Calculations on In3Te (space group Pnma) with HSE06 yield a theoretical electronic band gap of 0.00 eV.

With r2SCAN, we obtain for Al2InSb3(010) surface (space group Cc) (13.3 Å slab) an ionisation energy of 4.96 eV.

Calculations on a neutral Ti-on-Al antisite (Ti(Al)) in Al2Mo3Ti3 (space group R32) (32-atom simulation cell) with r2SCAN yield an average DOS within approximately ±0.4 eV of the Fermi level of 1.012 states/eV per atom.

With HSEsol, we obtain for a (11-20) film of LuFrSe2 (thickness ≈ 8 Å, indices referred to the ordered cell) an E_vac − E_CBM of 1.97 eV.

With HSE06, we obtain for Ni2PdGe2Si (space group P4mm) an average DOS within approximately ±0.4 eV of the Fermi level of 0.316 states/eV per atom, a G_VRH of 47.30 GPa, an aggregate Young's modulus Y (VRH) of 128.0 GPa, a single-crystal elastic constant C11 of 183.7 GPa, a single-crystal elastic constant C12 of 102.3 GPa and a single-crystal elastic constant C13 of 123.0 GPa.

Calculations on Ru6Ti5As(001) surface (space group Immm) (12.9 Å slab) with r²SCAN+D3(BJ) yield a workfunction of 4.66 eV.

Calculations on Hg3BeS4 (space group P-43m) with r2SCAN yield a heat of formation of -0.44 eV per atom.

With HSE06, we obtain for MnZrP(010) surface (space group Pnma) (7.2 Å slab) (remark: doubtful: it includes the strain energy of another functional's geometry) a surface formation energy of 1.81 J/m^2.

Calculations on Ga2In2La3(010) surface (space group C2/m) (4.1 Å slab) with HSE06 yield a theoretical electronic band gap of 0.00 eV.

Calculations on the (11-20) surface of NaZr2AsTe2 (space group R-3m) (5.9 Å film) with HSE06 (remark: doubtful: this k-mesh is coarse for a metal) yield a workfunction of 3.94 eV.

With r2SCAN, we obtain for Ni7GaP2 (space group I4/mmm) a heat of formation of -0.46 eV per atom.

Calculations on AgAu(10-11) surface (space group P-3m1) (9.6 Å slab) with r2SCAN yield an average distance from each atom to its closest neighbor of 2.851 Å, a height difference between the highest and lowest nuclei in the film of 8.433 Å and a shortest nearest-neighbor distance of 2.835 Å.

With HSE12, we obtain for Y5SiSe5(100) surface (space group C2/m) (18.2 Å slab) a workfunction of 3.15 eV.

With MACE-MPA-0+D3(BJ) (machine-learned potential), we obtain for MoWSSe3 (space group P21/m) a G_VRH of 36.13 GPa, an aggregate Young's modulus Y (VRH) of 89.72 GPa and a ν (Hill average) of 0.242.

Calculations on a neutral Sn vacancy in HfSnTe4 (space group Cmc21) (36-atom cell, from the pure elements) with rVV10 (remark: doubtful) yield an E_f of 1.39 eV.

Calculations on a neutral vacancy on the Cd sublattice (V(Cd)) (next to 2 Se and 2 Te) in Cd3PbSe3Te (space group Pmm2) (32-atom simulation cell) with HSE06 yield a theoretical largest eigenvalue gap in the neighborhood of the Fermi level of 1.370 eV and a theoretical HOMO-LUMO energy gap ΔEHL of 1.370 eV.